Computed values

We ran r²SCAN+rVV10 on orthorhombic CH₄N₃Rb (rubidium guanidinate) [No. 62] and found that its electron density of states mass is 3.2 m_e, its effective density of conduction states at 300 K is 1.4e+20 per cm³, its distance to the next conduction band is 0.00 eV, its hole mass is 2.4 m_e, its hole density of states mass is 2.8 m_e and its effective density of valence states at 300 K is 1.2e+20 per cm³.

We ran r2SCAN on trigonal Ac₃Ga₂O₉Rh [No. 164] and found that its electron density of states mass is 1.4 m_e, its effective density of conduction states at 300 K is 4.3e+19 per cm³, its distance to the next conduction band is 1.10 eV, its hole mass is 4.1 m_e, its hole density of states mass is 12 m_e and its effective density of valence states at 300 K is 1e+21 per cm³.

When Ca3C3Se [P1] is calculated with r2SCAN, the electron density of states mass is 0.97 m_e, the effective density of conduction states at 300 K is 2.4e+19 per cm³, the distance to the next conduction band is 1.30 eV, the hole mass is 0.85 m_e, the hole density of states mass is 0.94 m_e and the effective density of valence states at 300 K is 2.3e+19 per cm³.

We ran r²SCAN+rVV10 on C26H18N8O6 [P-1] and found that its electron density of states mass is 8.5 m_e, its effective density of conduction states at 300 K is 6.2e+20 per cm³, its distance to the next conduction band is 0.06 eV, its hole mass is 31 m_e, its hole density of states mass is 11 m_e and its effective density of valence states at 300 K is 8.9e+20 per cm³.